Calculated properties

Q: What does PBEsol+DMFT give for hexagonal Co2In (P6_3/mmc)?
A: The calculated band gap is 0.00 eV.

Task: estimate the PBE0 result for hexagonal Lu3CuSiSe7 (P6_3) (constrained to the La3CuSiSe7 lattice).
Answer: calculated band gap 3.47 eV

Task: estimate the vdW-DF2 result for monoclinic PdSiSe3 (C2/m) (-1% axial strain in the [100] direction).
Answer: calculated band gap 0.93 eV

Task: estimate the DSH result for tetragonal scheelite BiVO4 (under biaxial strain of +0.8% in the (001) plane).
Answer: calculated band gap 4.06 eV

Q: What does HSE06+D3(BJ) give for TaPt3Se8 (C2/m) (+0.8% uniaxial strain along [001])?
A: The calculated band gap is 0.00 eV.

Task: estimate the HSE06 result for tetragonal TiFeN (P4/nmm) (AFM ↑↓↑↓).
Answer: calculated band gap 0.00 eV

Q: What does SCAN give for monoclinic SO2 (P2_1) (pressure: 1.5 GPa)?
A: The calculated band gap is 2.71 eV.

Q: What does B3LYP give for monoclinic C6H8Cl2N2Ni (P2/c)?
A: The calculated band gap is 3.74 eV.

Q: What does PBEsol give for Ca3IrO6 (Fm-3m)?
A: The calculated band gap is 0.00 eV.

Task: estimate the optB88-vdW result for trigonal SnHfMoSe6 (P3m1).
Answer: calculated band gap 0.00 eV

Task: estimate the vdW-DF-cx result for monoclinic Ca2W2N5 (C2/m) (shear strain of +4.5% between the [010] and [001] directions).
Answer: calculated band gap 0.00 eV

Task: estimate the rev-vdW-DF2 result for tetragonal AlGaTe2 (P4/nmm) (under biaxial strain of -0.5% in the (001) plane).
Answer: calculated band gap 0.00 eV

Q: What does PBEsol give for Cs2GeF6 (Fm-3m)?
A: The calculated band gap is 6.29 eV.

Q: What does HSE06 give for hexagonal MgAl2P2 (P6_3/mmc)?
A: The calculated band gap is 0.27 eV.

Task: estimate the PBE0 result for monoclinic C6N6O3 (P2_1) (pressure: 2 GPa).
Answer: calculated band gap 4.38 eV

Task: estimate the HSE06 result for Sr2BiNbO6 (C2/m).
Answer: calculated band gap 3.00 eV

Q: What does r2SCAN give for Li2HgGeS2Se2 (Fmm2) (+2% biaxial strain in the (001) plane)?
A: The calculated band gap is 1.42 eV.

Task: estimate the HSE06 result for Pb3LaSe4 (Cmmm).
Answer: calculated band gap 0.00 eV

Q: What does GW (G0W0 from PBEsol) give for rhombohedral Ba2LaSbO6 (R-3)?
A: The calculated band gap is 5.94 eV.

Q: What does evGW0@r2SCAN give for monoclinic Cd3Mg3TeS3Se2 (Cm)?
A: The calculated band gap is 2.68 eV.

Q: What does PBEsol give for HfNi2As2 (I4/mmm)?
A: The calculated band gap is 0.00 eV.

Task: estimate the HSE06 result for cubic ZrNi4Sb (F-43m) (under biaxial strain of +1.2% in the (001) plane).
Answer: calculated band gap 0.00 eV

Task: estimate the PBEsol+DMFT result for tetragonal TiAu2Ga (P4/mmm).
Answer: calculated band gap 0.00 eV

Q: What does SCAN give for cubic La3RuSn (Pm-3m) (pressure: 2 GPa)?
A: The calculated band gap is 0.00 eV.

Q: What does HSE06+D3 give for C3H3BrN2O3 (P21/m) (-0.5% biaxial strain in the (100) plane)?
A: The calculated band gap is 4.30 eV.

Q: What does QSGW give for trigonal BaSrLi2Sb2 (P-3m1)?
A: The calculated band gap is 1.39 eV.

Q: What does GW (G0W0 from r2SCAN) give for Al8P7As (Fmm2)?
A: The calculated band gap is 2.36 eV.

Q: What does BEEF-vdW give for monoclinic LiCuBi2Se4 (P2/m) (remark: doubtful: the gap is so narrow that the bands may be crossed or inverted)?
A: The calculated band gap is 0.12 eV.

Measurements on unstrained Ti3AlC2 (MAX phase, P63/mmc) find a band gap of 0 eV (a metal, no gap).
Q: What does HSE06 give for Ti3AlC2 MAX phase (shear strain of +3% between the [1-100] and [0001] directions)?
A: The calculated band gap is 0.00 eV.

Q: What does rSCAN give for Nb2MoRu4Ag (P4/mmm)?
A: The calculated band gap is 0.00 eV.

Task: estimate the r2SCAN result for orthorhombic AgAuAl2S4 (P222_1).
Answer: calculated band gap 1.77 eV

Q: What does HSE06 give for orthorhombic SnSi2O6 (C222) (C222-ordered, unlike-pair fraction 33%)?
A: The calculated band gap is 4.57 eV.